[rev-vdW-DF2] uncovered (0001) surface of the hexagonal phase of La2O3, ordered monolayer of the carboxylic acid C11H5F17O2 (R-COOH → RCOO* + H*, R = 1H,1H,2H,2H-perfluorodecyl, H* on a surface anion), grafting density 3.74 molecules/nm², 2 per simulation cell (remark: this kind of calculation missed its lab check; such tilts were far too large; includes a rearrangement of the surface): mean chain tilt from the substrate normal = 17 degrees
[rev-vdW-DF2] clean Al(111), ordered monolayer of the phosphonic acid C11H26NO3P (R-PO(OH)2 → RPO3H* + ½ H2, R = 11-aminoundecyl), grafting density 4.15 molecules/nm², 2 per simulation cell (remark: this kind of calculation missed its lab check; such tilts were far too large): mean chain tilt from the substrate normal = 45.5 degrees
[rev-vdW-DF2] clean α-Al2O3(1-102) surface, ordered monolayer of C6H6O (R-OH → RO* + H*, R = phenyl, H* on a surface anion), grafting density 2.74 molecules/nm², 2 per simulation cell (remark: this kind of calculation missed its lab check; such tilts were far too large): mean chain tilt from the substrate normal = 64 degrees
[rev-vdW-DF2] bare CoSi2(111), ending in a Si-Co-Si trilayer, ordered monolayer of the thiol C12H26S (R-SH → RS* + ½ H2, R = dodecyl), grafting density 5.47 molecules/nm², 2 per simulation cell (remark: this kind of calculation missed its lab check; such tilts were far too large): mean chain tilt from the substrate normal = 8.5 degrees
[rev-vdW-DF2] clean Ir(111), ordered monolayer of the alcohol C18H38O (R-OH → RO* + ½ H2, R = octadecyl), grafting density 4.49 molecules/nm², 2 per simulation cell (remark: this kind of calculation missed its lab check; such tilts were far too large): mean chain tilt from the substrate normal = 40 degrees
[rev-vdW-DF2] pristine (110) surface of rutile GeO2, ordered monolayer of the carboxylic acid C7H6O2 (R-COOH → RCOO* + H*, R = phenyl, H* on a surface anion), grafting density 4.2 molecules/nm², 3 per simulation cell (remark: this kind of calculation missed its lab check; sensitive to the slab's thickness; such tilts were far too large): mean chain tilt from the substrate normal = 26.3 degrees
[rev-vdW-DF2] bare tetragonal SrTiO3(001), TiO2-ended, ordered monolayer of the thiol C6H6S (R-SH → RS* + H*, R = phenyl, H* on a surface anion), grafting density 4.95 molecules/nm², 3 per simulation cell (remark: this kind of calculation missed its lab check; such tilts were far too large; not every molecule is bonded to the surface; protons moved, so the layer isn't quite the equation's product): mean chain tilt from the substrate normal = 73.7 degrees
[rev-vdW-DF2] hydroxylated rutile SnO2(110), with 4.7 terminal OH and 4.7 bridging OH per nm², ordered monolayer of the aminosilane C22H49NSi (O-H* + R-SiMe2(NMe2) → O-SiMe2R* + HNMe2, R = octadecyl), grafting density 3.11 molecules/nm², 2 per simulation cell (remark: this kind of calculation missed its lab check; sensitive to the slab's thickness; such tilts were far too large): mean chain tilt from the substrate normal = 55 degrees
[rev-vdW-DF2] bare ZnO(10-10) in the wurtzite structure, ordered monolayer of the phosphonic acid C6H2F5O3P (R-PO(OH)2 → RPO3H* + H*, R = pentafluorophenyl, H* on a surface anion), grafting density 2.39 molecules/nm², 2 per simulation cell (remark: this kind of calculation missed its lab check; such tilts were far too large; protons moved, so the layer isn't quite the equation's product): mean chain tilt from the substrate normal = 42 degrees
[rev-vdW-DF2] clean Cu(110), ordered monolayer of the carboxylic acid C5H10O2 (R-COOH → RCOO* + ½ H2, R = butyl), grafting density 4.46 molecules/nm², 2 per simulation cell (remark: this kind of calculation missed its lab check; such tilts were far too large): mean chain tilt from the substrate normal = 43 degrees
[rev-vdW-DF2] clean Ta(110), ordered monolayer of the phosphonic acid C11H25O4P (R-PO(OH)2 → RPO3H* + ½ H2, R = 11-hydroxyundecyl), grafting density 3.72 molecules/nm², 2 per simulation cell (remark: this kind of calculation missed its lab check; such tilts were far too large): mean chain tilt from the substrate normal = 50.5 degrees
[rev-vdW-DF2] bare Au(111), ordered monolayer of the alkyne C6H10 (R-C≡CH → RCC* + ½ H2, R = butyl), 5.49 molecules per nm², 2 per cell (remark: this kind of calculation missed its lab check; such tilts were far too large; without the herringbone reconstruction): mean chain tilt from the substrate normal = 18.5 degrees
[rev-vdW-DF2] pristine RuAl(110), ordered monolayer of the thiol C11H25NS (R-SH → RS* + ½ H2, R = 11-aminoundecyl), grafting density 5.32 molecules/nm², 2 per simulation cell (remark: this kind of calculation missed its lab check; r2SCAN+rVV10's magnetism here may be an artefact; such tilts were far too large): mean chain tilt from the substrate normal = 28 degrees
[rev-vdW-DF2] clean Ag(111), ordered monolayer of the thiol C11H22S (R-SH → RS* + ½ H2, R = undec-10-enyl), grafting density 3.97 molecules/nm², 2 per simulation cell (remark: this kind of calculation missed its lab check; without the metal adatoms that real thiolates bind; such tilts were far too large): mean chain tilt from the substrate normal = 46 degrees